| crystal | space group | theory | volume [Å³/atom] |
|---|---|---|---|
| BiSbS₂I₂ | Pmc2₁, no. 26 | CHGNet 0.3.0+D3(BJ) (machine-learned potential) | 29 |